Calculated properties

compound, symmetry, system, theory, remark, enthalpy of formation [eV atom⁻¹]
Co4PdPt4Ni4, I4/m, -, PET-OMat-S (machine-learned potential), -, -0.1
Zr4H3F, I-42m, -, LDA, doubtful: it includes the strain energy of another functional's geometry, -1.0
BiHg2I3Zn, Pm, -, PBEsol, -, -0.3
Ge2LaMgPd2, P-3m1, -, SevenNet-l3i5 (machine-learned potential), -, -0.8
CoCuPt2, R3m, -, r²SCAN+rVV10, doubtful: it includes the strain energy of another functional's geometry, 0.0
CaMg5Ag2, Immm, -, r²SCAN+D3(BJ)-ATM, -, -0.1
PdRhTi4, P4/mmm, -, PBEsol, -, -0.5
Sb3Se4, C2/m, "2D sheet, layer number N = 1", rev-vdW-DF2, doubtful: it relaxed to a cell whose proportions differ from the given one's by over 8%, -0.2
Au2BaGaSi, P4/nmm, -, r²SCAN+SOC, doubtful: it includes the strain energy of another functional's geometry, -0.6
Hf2NiC, Cmcm, -, HSE06, doubtful: it includes the strain energy of another functional's geometry, -0.7
Mg2Au4AgAl, R-3m, -, WC, doubtful: it includes the strain energy of another functional's geometry, -0.5
Pd2AgCuIn, R3m, -, HSE06, doubtful: it includes the strain energy of another functional's geometry, -0.1
Cd3STe2, Imm2, -, r²SCAN, -, -0.6
MgP4Si2Zn, I-4, -, PET-OMat-S (machine-learned potential), -, -0.4
Nb2S6W, C2/m, "2D sheet, layer number N = 1", MACE-MPA-0 (machine-learned potential), doubtful: it includes the strain energy of another functional's geometry, -0.8
Pt2OCl2, I41/amd, -, PBEsol, -, -0.3
Ag5CuNi8, Amm2, -, PBEsol, -, 0.2
AgF12Nb2, P-1, -, rVV10, -, -2.8
CuO6RuSr2, R3, -, PBEsol, -, -1.8
LaNaSe2, R-3m, -, PBEsol, -, -1.7
Al4InN8Sc3, Pm, -, r²SCAN+D3(BJ)-ATM, -, -1.5
AlIrMgZr, F-43m, -, r²SCAN, -, -0.8
O11Sn4Sr4, Pm, -, HSE06, -, -2.2
KCuH2, C2/m, -, PBEsol, -, -0.2